* rhombohedral Pt2Te3 (R-3m), (0001) surface: the study of adsorption in BEEF-vdW (on RPBE's structures) spread of the adsorption energy of H over BEEF-vdW's ensemble 0.11 eV, spread of the adsorption energy of S over BEEF-vdW's ensemble 0.07 eV, spread of the adsorption energy of H less that of S over BEEF-vdW's ensemble 0.10 eV
* hexagonal Ta2Cr3Si (P63/mmc): optB88-vdW magnetic moment 0.0 μB per atom
* LiRhGe (P4/nmm): DFT-r2SCAN magnetic moment 0.0 μB per atom
* rhombohedral Ba2Mg2Al15 (R-3m): r2SCAN+rVV10 bulk modulus 62 GPa